Simulation summary

VASP (HSE06 single points, Freysoldt) predicts that threefold-coordinated oxygen vacancy in HfO<sub>2</sub> at Δμ(O) = −1 eV has a thermal trap depth of the first electron of 2.10 eV, a lattice relaxation energy for the first electron of 1.30 eV, a defect correlation energy U of 0.516 eV and a binding energy of 0.000 eV.